First-principles data

Crystal	Space group	Case	Functional	Result
Zr6NO	P-31c	F substituting for O, 1 in 4	r2SCAN	cell length a 5.672 Å; c-axis lattice parameter 10.47 Å; average distance from the dopant site to its 6 nearest neighbors 2.366 Å; ΔV/V (per-atom volumes) 0.509 %
Sr2Pt4AlGe3	P-4m2	In substituting for Ge (4-fold site), 1 in 12	r2SCAN	cell length a 4.369 Å; c-axis lattice parameter 10.38 Å; average distance from the dopant site to its 4 nearest neighbors 2.690 Å; ΔV/V (per-atom volumes) 1.105 %
orthorhombic K2BC3N3	Fdd2	sulfur incorporated on the nitrogen sublattice (4-fold site), 1 of 12 replaced	HSE06	cell length a 10.98 Å; lattice constant b 13.59 Å; c-axis lattice parameter 9.146 Å; average distance from the dopant site to its nearest neighbor 1.618 Å; ΔV/V (per-atom volumes) 3.556 %
orthorhombic La2CoAl8 intermetallic	Cmmm	-	PBEsol	cell length a 6.078 Å; lattice constant b 6.091 Å; c-axis lattice parameter 11.46 Å
hexagonal GaInO3	-	lutetium incorporated on the indium sublattice, 1 of 6 replaced	HSE06	cell length a 3.336 Å; c-axis lattice parameter 12.00 Å; average distance from the dopant site to its 6 nearest neighbors 2.238 Å; ΔV/V (per-atom volumes) 0.750 %
trigonal manganese rhodium germanide Mn2Rh3Ge	P-3m1	-	PBEsol	cell length a 4.234 Å; c-axis lattice parameter 5.199 Å
InGa2B2Sb5	R3m	-	r2SCAN	cell length a 4.138 Å; c-axis lattice parameter 51.83 Å; calculated density 5.736 g/cm3; mean NN distance 2.456 Å; minimum interatomic distance 2.277 Å
Sr2In2Bi2As	C2/m	-	r2SCAN	cell length a 12.99 Å; lattice constant b 4.324 Å; c-axis lattice parameter 8.598 Å